Simulation summary

According to r2SCAN+rVV10, Bi2PrO4Br (space group P4/mmm) has a density of 8.09 g/cm³ and an energy above competing phases of -75 meV/atom.

At the r²SCAN level, NiLi2F6 (space group P42/mnm) shows a density of 3.50 g/cm³, an energy above competing phases of 9 meV/atom and a cohesive energy of 3.88 eV/atom.

According to r²SCAN, Ga2Ru3La (space group P6/mmm) has a density of 9.11 g/cm³, a cohesive energy of 5.12 eV/atom and a states at Fermi level of 0.70 per eV per atom.

According to r²SCAN, RhGeAs (space group Pmn21) has a density of 8.20 g/cm³, an energy above competing phases of 41 meV/atom, a cohesive energy of 4.49 eV/atom and a states at Fermi level of 0.23 per eV per atom.

According to r²SCAN, Al2NiSc2Si4 (space group I4/mmm) has a density of 3.55 g/cm³, a cohesive energy of 4.54 eV/atom and a states at Fermi level of 0.31 per eV per atom.

Measurements on MnO2 (polianite, P42/mnm) find a density of 5.04 g/cm³. At the r2SCAN+U+rVV10 level, MnO2 (space group Pbcn) shows a density of 5.32 g/cm³ and an energy above competing phases of 16 meV/atom.

At the r2SCAN+rVV10 level, CuLuSrS3 (space group Cmcm) shows a density of 5.64 g/cm³, an energy above competing phases of -51 meV/atom and a cohesive energy of 5.26 eV/atom.

At the GGA-PBEsol level, Cd2CN2F2 (space group P2/m) shows a density of 5.06 g/cm³.

At the r2SCAN+U level, Ni3CaCs4F12 (space group R-3m) shows a density of 4.82 g/cm³ and an energy above competing phases of -12 meV/atom.

According to GGA-PBE, VTi2Si (space group Fm-3m) has a density of 4.95 g/cm³, an energy above competing phases of 152 meV/atom, a cohesive energy of 5.49 eV/atom and a states at Fermi level of 1.00 per eV per atom.

At the GGA-PBE level, LaScS3 (space group Pnma) shows a density of 4.05 g/cm³, an energy above competing phases of -20 meV/atom and a cohesive energy of 5.61 eV/atom.

At the r²SCAN level, FeKTe2 (space group C2/c) shows a density of 4.25 g/cm³, an energy above competing phases of -19 meV/atom and a cohesive energy of 3.14 eV/atom.

At the r2SCAN+rVV10 level, Au3Na2KTe3 (space group R-3c) shows a density of 7.12 g/cm³, an energy above competing phases of 25 meV/atom, a cohesive energy of 3.07 eV/atom and a states at Fermi level of 0.02 per eV per atom.

At the r²SCAN level, NiRbO2 (space group Cmcm) shows a density of 3.79 g/cm³, a cohesive energy of 4.09 eV/atom and a states at Fermi level of 0.131 per eV per atom.

At the r2SCAN+rVV10 level, TlCuSe (space group P63/mmc) shows a density of 8.25 g/cm³, an energy above competing phases of 19 meV/atom and a cohesive energy of 3.36 eV/atom.

According to r2SCAN+D4, Sb2TeSe2 (space group R-3m) has a density of 6.02 g/cm³ and an energy above competing phases of 48 meV/atom.

According to GGA-PBE, La5Sn3 (space group I4/mcm) (no spin) has a density of 6.67 g/cm³, a cohesive energy of 4.54 eV/atom and a states at Fermi level of 1.37 per eV per atom.

In the lab, Pb(OH)2 (phase not stated) shows a density of 5.69 g/cm³. At the r2SCAN+rVV10 level, Pb(OH)2 (lead dihydroxide) (space group Cmc21) shows a density of 6.61 g/cm³, an energy above competing phases of 76 meV/atom and a cohesive energy of 3.77 eV/atom.

At the r²SCAN level, Be2MgH6 (space group C2/c) shows a density of 1.03 g/cm³, an energy above competing phases of 17 meV/atom and a cohesive energy of 2.72 eV/atom.

At the r²SCAN level, CdLi2Ge (space group Pmmn) shows a density of 4.94 g/cm³, an energy above competing phases of 46 meV/atom, a cohesive energy of 2.31 eV/atom and a states at Fermi level of 0.22 per eV per atom.

According to r²SCAN, Be3Fe (space group I4/mmm) has a density of 4.18 g/cm³ and a cohesive energy of 4.08 eV/atom.

According to r2SCAN+rVV10, VKTe2 (space group P-3m1) has a density of 4.91 g/cm³, a cohesive energy of 3.53 eV/atom and a states at Fermi level of 0.997 per eV per atom.

Experiment gives VF2 (P42/mnm) a density of 3.96 g/cm³ (293 K). At the r2SCAN+rVV10 level, VF2 (vanadium difluoride) (space group P312) shows a density of 3.99 g/cm³, an energy above competing phases of 85 meV/atom and a cohesive energy of 5.21 eV/atom.

According to r2SCAN+U, Mn5Pb2Sr3O15 (space group P4/mmm) has a density of 7.14 g/cm³ and an energy above competing phases of 85 meV/atom.